CaCoGa₃ (Pnma) / DFT (r2SCAN) / size of the Co NMR quadrupolar coupling CQ 14.8 MHz / position of the highest-frequency peak in the cobalt NQR spectrum 3.11 MHz